Simulation summary

PW91 run on HfZrS4, sheet, -3% biaxial strain in its plane finished: ionization energy = 6.25 eV
r2SCAN+D3(BJ) run on AuHO₂, nanosheet (remark: doubtful) finished: ionization energy = 6.62 eV
HSE06 run on BiSbSe₂Te, nanosheet (remark: doubtful) finished: ionization energy = 5.95 eV
PBE+D3 run on ordered InSe₀.₅S₀.₅, nanosheet (remark: doubtful) finished: ionization energy = 6.27 eV
PBEsol+D3 run on ordered Bi₂S₁.₅Se₁.₅, nanosheet finished: ionization energy = 6.33 eV
PBE run on ordered GeTe₀.₅Se₀.₅, nanosheet finished: ionization energy = 4.37 eV
PBEsol run on Sn2S3Se, sheet, +1% biaxial strain in its plane (remark: doubtful) finished: ionization energy = 6.32 eV
PBEsol run on Pt3SSe5, sheet (remark: doubtful) finished: ionization energy = 5.88 eV
HSE06@PBE run on Sb₈Se₆Te₅S, nanosheet, both in-plane lattice constants changed by +2% (remark: doubtful) finished: ionization energy = 4.81 eV
r2SCAN run on ordered MoSe₀.₅S₁.₅, nanosheet, both in-plane lattice constants changed by +0.8% (remark: doubtful) finished: ionization energy = 5.78 eV
HSE06@PBE run on SbInSe₂Te, nanosheet, both in-plane lattice constants changed by +2% finished: ionization energy = 5.69 eV
r2SCAN run on gallium selenide GaSe, nanosheet, both in-plane lattice constants changed by +0.75% finished: ionization energy = 6.01 eV
PBE0@PBE run on NbOBrI, nanosheet finished: ionization energy = 6.22 eV
PBE+SOC run on titanium sulfide TiS₂, nanosheet finished: ionization energy = 5.78 eV
revPBE run on GeSb₂SeTe₃, nanosheet (remark: doubtful) finished: ionization energy = 5.69 eV
PBE run on ordered W₀.₅Mo₀.₅S₂, nanosheet, both in-plane lattice constants changed by +1.5% finished: ionization energy = 5.72 eV
r2SCAN run on ScInNb₂S₄Se₄, nanosheet (remark: doubtful) finished: ionization energy = 5.66 eV
PBEsol run on yttrium selenide Y₂Se₃, nanosheet, same cell size and shape as Bi₂Se₃ finished: ionization energy = 6.64 eV
HSE06 run on Cd₂PI, nanosheet, same cell size and shape as Cd₂AsI (remark: doubtful) finished: ionization energy = 4.89 eV
PBE run on ordered ZrS₁.₅Se₀.₅, nanosheet, same cell size and shape as Sn₂S₃Se finished: ionization energy = 6.37 eV
HSE06 run on GeBiSbTe₄, nanosheet, both in-plane lattice constants changed by +2.4% (remark: doubtful) finished: ionization energy = 5.69 eV
MS2 run on ZrPtS₂Se₂, nanosheet (remark: doubtful) finished: ionization energy = 6.06 eV
PBEsol run on ordered Mg₀.₅Cd₀.₅Cl₂, nanosheet, uniaxially strained in-plane by +4%, normal to a shortest lattice vector, remaining dimensions unchanged finished: ionization energy = 7.85 eV
PBE run on Ga2SeS, sheet, +4.5% biaxial strain in its plane (remark: doubtful) finished: ionization energy = 5.72 eV
r2SCAN+rVV10 run on Sn2Ge2SeTe3, sheet, +1.6% biaxial strain in its plane (remark: doubtful) finished: ionization energy = 4.20 eV
HSE06 run on ZrSSe, nanosheet, same cell size and shape as PtSSe (remark: doubtful) finished: ionization energy = 6.14 eV
r2SCAN+rVV10 run on GeAsSe, nanosheet finished: ionization energy = 5.94 eV
PBEsol run on GeSe, nanosheet finished: ionization energy = 4.31 eV
PBEsol run on WSSe, nanosheet, uniaxially strained by -0.75% along a shortest lattice vector (remark: doubtful) finished: ionization energy = 5.10 eV
PBE run on MnNiP₂S₆, nanosheet, εxx = +2%, other strain components zero, x ∥ shortest lattice vector finished: ionization energy = 5.38 eV
HSE06@PBE run on Bi₃SbTe₆, nanosheet finished: ionization energy = 5.44 eV
PBE run on hafnium selenide HfSe₂, nanosheet, uniaxially strained in-plane by +2.4%, normal to a shortest lattice vector finished: ionization energy = 5.76 eV